Q: What does MACE-MPA-0 (machine-learned potential) give for In2SiGeO7 in Cm (+1.6% uniaxial strain along [001])?
A: The cell volume per atom is 13.0 Å^3/atom.